DFT results

crystal	symmetry	theory	result	lab value
Mg2Al2S5	P-3m1, no. 164	hybrid DFT (HSE06)	calculated direct band gap 3.16 eV; crystal density 2.32 g/cm^3; signed distance to the hull of all other phases (positive above) 25 meV/atom	-
AgMg2GaS4	I-42m	hybrid DFT (HSE06)	calculated direct band gap 3.34 eV	-
Ba4InSbO8	Cmmm, no. 65	hybrid DFT (HSE06)	calculated direct band gap 4.30 eV; calculated energy gap including spin-orbit interaction 4.22 eV	-
LiVCl4	C2/m, no. 12	hybrid DFT (HSE06)	calculated direct band gap 2.76 eV	-
RbZn4P3	P4/mmm, no. 123	r²SCAN+rVV10	calculated direct band gap 0.48 eV	-
Y2Si3O3N4	P-421m, no. 113	hybrid DFT (HSE06)	calculated direct band gap 4.79 eV; calculated energy gap including spin-orbit interaction 4.10 eV	-
TiSnO4	I41/amd, no. 141	hybrid DFT (HSE06)	calculated direct band gap 3.99 eV	-
AgIn3P2Te2	P-4m2, no. 115	hybrid DFT (HSE06)	calculated direct band gap 0.73 eV; calculated energy gap including spin-orbit interaction 0.57 eV	-
HgWO4	C2/c, no. 15	r²SCANh	calculated direct band gap 3.89 eV; crystal density 9.13 g/cm^3; signed distance to the hull of all other phases (positive above) -38 meV/atom	density 9.212 g/cm³ (monoclinic)
MgBeTe2	I-42d, no. 122	hybrid DFT (HSE06)	calculated direct band gap 2.86 eV; crystal density 4.35 g/cm^3; signed distance to the hull of all other phases (positive above) 39 meV/atom	-
Ca3N2	R-3c, no. 167	DFT (r2SCAN)	calculated direct band gap 1.39 eV	Ca3N2 (α, anti-bixbyite, Ia-3): band gap 1.55 eV
Cu2ZnSiTe2S2	P1, no. 1	hybrid DFT (HSE06)	calculated direct band gap 2.10 eV	-